DFT results

crystal & symmetry & system & method & remark & conduction-band effective mass [m_e] & expt. \\
\hline
Mg2Zn3S2Te3 & #160 & - & r²SCAN & - & 0.23 & - \\
AuSnAs & #5 & - & HISS & doubtful & 0.27 & - \\
SiSe2 & #115 & sheet, layer count 3 & LDA & - & 0.22 & - \\
GeSe & R-3m & sheet, 2 layers & rVV10 & - & 0.14 & - \\
CsLiCdTe2 & I-4m2 & - & r²SCAN & - & 0.21 & - \\
Sn3SiO8 & C222 & - & GGA-PBEsol & - & 0.26 & - \\
CuI & #164 & - & r2SCAN+D3(BJ) & - & 0.24 & CuI (F-43m): electron mass 0.3 m_e (from emission band temperature shift, exciton-electron collision emission) \\
KLiCrO4 & #82 & - & HLE16 & doubtful & 8.63 & - \\
Tl2O & R-3m & sheet, 1 layer & LDA & - & 0.09 & - \\
Sr6TiO8 & Fm-3m & - & GGA-PBEsol & doubtful: two programs disagree under PBEsol & 1.07 & - \\
Be2Zn2Te3S & #8 & - & GGA-PBEsol & - & 0.36 & - \\
AlCl3 & #148 & sheet, layer count 4 & r2SCAN+D3(BJ) & - & 1.29 & - \\